Simulation summary

1. Ti3P-type Nb3Si (No. 86): anisotropic Eliashberg theory in PBEsol superconducting transition temperature from anisotropic Eliashberg theory 0.3 K; vs observed: superconducting temperature 0.3 K (Ti3P type)
2. CoSi2P3 (Imm2): anisotropic Eliashberg theory in PBEsol superconducting transition temperature from anisotropic Eliashberg theory 1.2 K
3. AlTiMo3N6 (No. 182): anisotropic Eliashberg theory in PBEsol superconducting transition temperature from anisotropic Eliashberg theory 10.8 K
4. LaYFe2Rh2GeSi3 (No. 99): anisotropic Eliashberg theory in PBEsol superconducting transition temperature from anisotropic Eliashberg theory 0.0 K
5. Ba2V5As5 (No. 87): anisotropic Eliashberg theory in PBEsol superconducting transition temperature from anisotropic Eliashberg theory 0.6 K